clean RuAl(110) surface, surface Ru atom (bonded to 6 Al and 4 Ru, and to Cl and Mo of the adsorbate; 0.3 Å above the adsorbate-free surface's top heavy atom) beside reacted MoO2Cl2 (split into Cl2MoO (on Al and Ru) and O (on Al and Ru)), coverage = 1.00/nm2 | PBEsol ΔSCF on r2SCAN+rVV10 geometries (remark: its lab check passed, but had no case like this; other products may be lower) | core-level Ru 3d5/2 binding-energy shift (relative to the substrate's own line) 0.47 eV